First-principles data

When NbTaC in P31m, no. 157 is calculated with PBEsol, the ΔHf is -0.59 eV/atom.
We ran PBEsol on wurtzite SiGe in P6₃mc, no. 186 (remark: doubtful: it includes the strain energy of another functional's geometry) and found that its ΔHf is 0.04 eV/atom.
We ran vdW-DF-cx on SnCu₃ in P6₃/mmc, no. 194 (remark: doubtful: it includes the strain energy of another functional's geometry) and found that its ΔHf is 0.02 eV/atom. In the lab, SnCu3 (ε) shows a formation enthalpy of -30 kJ/mol.
When Al₂Ga₃As₄Sb in Imm2, no. 44 is calculated with PBE, the ΔHf is -0.33 eV/atom.
When rhombohedral LaGaO₃ in R3̄c, no. 167 is calculated with PBE, the ΔHf is -2.68 eV/atom.
When Ni₄ZnMgO₈ in I4̄, no. 82 is calculated with PBEsol, the ΔHf is -1.23 eV/atom.
When Mo₂Nb in P3̄m1, no. 164 is calculated with PBE (remark: doubtful: it includes the strain energy of another functional's geometry), the ΔHf is 0.30 eV/atom.
We ran PET-OMat-S (machine-learned potential) on Al₄GaInN₆ in Cm, no. 8 and found that its ΔHf is -1.01 eV/atom.
We ran PBE on Pb₅Se₄Te in C2/m, no. 12 (remark: doubtful: it includes the strain energy of another functional's geometry) and found that its ΔHf is -0.52 eV/atom.
When Al₃PN₂ in Cmc2₁, no. 36 is calculated with rSCAN (remark: doubtful: it includes the strain energy of another functional's geometry), the ΔHf is -1.24 eV/atom.
When AlScBaB₂O₇ in R3, no. 146 is calculated with PBEsol, the ΔHf is -2.93 eV/atom.
We ran SevenNet-l3i5 (machine-learned potential) on AuZr2 in I4/mmm and found that its ΔHf is -0.41 eV/atom.